Computed values

When the fluorine–iron complex (F_i–Fe_Ga) in GaN (gallium nitride) (q = -1, S = 5/2, approximate Cs symmetry) is calculated with DD-PBE0 on HSE06 geometries, the net spin on all the F atoms is 0.07 electrons, the net spin on all the Fe atoms is 4.10 electrons, the net spin on all the Ga atoms is 0.10 electrons and the net spin on all the N atoms is 0.74 electrons.
We ran PBEsol on HSE06 geometries on the magnesium–fluorine complex (Mg_Zr–F_O) in monoclinic zirconium dioxide (net charge 0, electron spin 1/2, host O site with 3 bonds to Zr averaging 2.09 Å, symmetry close to C1) (remark: this charge is never the stable one) and found that its net spin on all the F atoms is 0.00 electrons, its net spin on all the Mg atoms is 0.00 electrons, its net spin on all the O atoms is 1.04 electrons and its net spin on all the Zr atoms is -0.04 electrons.
We ran PBEsol on HSE06 geometries on the vacancy–fluorine complex (Vac_Y–F_O) in C-type yttria (net charge -1, electron spin 1/2, host Y site with 6 bonds to O averaging 2.28 Å, symmetry close to C1) (remark: this charge is never the stable one) and found that its net spin on all the F atoms is 0.00 electrons, its net spin on all the O atoms is 1.02 electrons and its net spin on all the Y atoms is -0.02 electrons.
We ran DD-PBE0 on HSE06 geometries on the lanthanum–fluorine complex (La_Hf–F_O) in HfZrO4 (HZO) (Pc) (polar orthorhombic phase, alternating Hf/Zr (001) layers, charge state +1, S = 1/2, O site coordinated by 1 Hf and 2 Zr (average distance 2.11 Å), approximately C1 symmetry) (remark: a lower, rearranged state exists) and found that its net spin on all the F atoms is 0.00 electrons, its net spin on all the Hf atoms is -0.02 electrons, its net spin on all the La atoms is 0.03 electrons, its net spin on all the O atoms is 0.99 electrons and its net spin on all the Zr atoms is -0.01 electrons.
When S on O's site next to interstitial F in monoclinic HfO2 (P21/c) (charge 0, spin 1/2, on the O site with 3 Hf at a mean 2.08 Å, about C1 symmetry) is calculated with r2SCAN on HSE06 geometries (remark: this charge is never the stable one), the net spin on all the F atoms is 0.02 electrons, the net spin on all the Hf atoms is 0.04 electrons, the net spin on all the O atoms is 0.45 electrons and the net spin on all the S atoms is 0.50 electrons.
We ran hybrid DFT (HSE06) on W on In's site next to interstitial F in InGaZnO4 (P2/m) (Ga and Zn ordered in rows, charge +1, spin 1/2, on the In site with 6 O at a mean 2.19 Å, about Cs symmetry) (remark: sensitive to the k-mesh) and found that its net spin on all the F atoms is 0.00 electrons, its net spin on all the Ga atoms is 0.00 electrons, its net spin on all the In atoms is 0.04 electrons, its net spin on all the O atoms is 0.18 electrons, its net spin on all the W atoms is 0.77 electrons and its net spin on all the Zn atoms is 0.00 electrons.